Computed values

Ti4VO8 (C2/m), neutral Ti vacancy (site 3 of 3), 26-atom cell / r2SCAN+rVV10 / density of states within about 0.4 eV of the Fermi level: 0.244 states/eV per atom / spin polarisation near the Fermi level: -19.42 % / net spin moment of the cell: 1.148 μB / largest spin moment on one atom: 1.278 μB
LaY3As4 (Cmmm) / DFT-PBEsol / density of states within about 0.4 eV of the Fermi level: 0.131 states/eV per atom
Zr3Mo3N4 (R32), neutral N vacancy (site 2 of 2), 40-atom cell / MS-PBEl / density of states within about 0.4 eV of the Fermi level: 0.487 states/eV per atom
YNi3Cu9 (P-1), Co substituting for Ni (next to 8 Cu and 2 Ni), 1 in 6 / DFT-r2SCAN / density of states within about 0.4 eV of the Fermi level: 0.485 states/eV per atom / spin polarisation near the Fermi level: -11.23 % / net spin moment of the cell: 2.044 μB / largest spin moment on one atom: 1.722 μB
trigonal Ni-Ag-Al compound Ni₂AgAl₃ (P3m1), neutral aluminum vacancy (site 2 of 3), 24-site supercell / DFT-HSE06 / density of states within about 0.4 eV of the Fermi level: 0.352 states/eV per atom
triclinic Sr-Ga compound Sr₃Ga₈ (P1̄), neutral gallium vacancy (site 2 of 4), 44-site supercell / DFT-PBEsol / density of states within about 0.4 eV of the Fermi level: 0.434 states/eV per atom
La2RuZn3 (R-3m), neutral Zn-on-La antisite, 24-atom cell / vdW-DF-cx / density of states within about 0.4 eV of the Fermi level: 0.676 states/eV per atom
beta-V₂Cu₃O₈, gallium substituting for copper (site 1 of 2), 1 of 6 replaced / DFT-PBEsol (remark: not the ground state) / density of states within about 0.4 eV of the Fermi level: 0.275 states/eV per atom / spin polarisation near the Fermi level: -60.00 % / net spin moment of the cell: 3.998 μB / largest spin moment on one atom: 0.536 μB
tetragonal barium europium titanium oxide (BaEu₃Ti₄O₁₀) (I4/mmm) / DFT-r2SCAN / density of states within about 0.4 eV of the Fermi level: 0.921 states/eV per atom / spin polarisation near the Fermi level: 70.41 % / largest spin moment on one atom: 6.786 μB / energy of mixing from Ba2Ti2O5 and Eu2Ti2O5 in the P4/mmm structure: 30.13 meV/atom
hexagonal Y-Ir compound YIr₂ (P6₃/mmc), tantalum substituting for yttrium, Ta doping level: 8.33% / DFT-HSE06 / density of states within about 0.4 eV of the Fermi level: 0.445 states/eV per atom
trigonal titanium molybdenum aluminum nitride (Ti₅Mo₃Al₄N₄) (P3m1) / DFT (LDA) / density of states within about 0.4 eV of the Fermi level: 0.547 states/eV per atom
rhombohedral platinum sulfide (Pt₂S₃) (R3̄m), copper substituting for platinum (3-fold site), 1 of 12 replaced / r2SCAN+rVV10 / density of states within about 0.4 eV of the Fermi level: 0.244 states/eV per atom
Sc2V2GeSi (P4mm) / DFT-r2SCAN / density of states within about 0.4 eV of the Fermi level: 0.618 states/eV per atom / spin polarisation near the Fermi level: 12.57 % / largest spin moment on one atom: 0.267 μB
orthorhombic Hf-Mo-Pd compound Hf₃Mo₂Pd (Cmmm) / HSEsol / density of states within about 0.4 eV of the Fermi level: 0.799 states/eV per atom
tetragonal samarium nickel silicide (SmNi₂Si₂) (I4/mmm) / HSE12s / density of states within about 0.4 eV of the Fermi level: 0.518 states/eV per atom / spin polarisation near the Fermi level: 56.65 % / largest spin moment on one atom: 5.773 μB
orthorhombic Ca-Co-Ga compound CaCoGa₄ (Pmma), neutral cobalt vacancy, 24-site supercell / DFT (LDA) / density of states within about 0.4 eV of the Fermi level: 0.347 states/eV per atom